Simulation summary

Al-substituting Ni at the [001] symmetric tilt Σ5 (210) grain boundary in CsCl-type NiAl, in place of an aluminum atom 1.9 Å from the boundary plane, one antisite atom per 0.73 nm² by r2SCAN meta-GGA (remark: not checked against measurements) → solute binding energy relative to a substitutional site in bulk NiAl, negative if bound -0.21 eV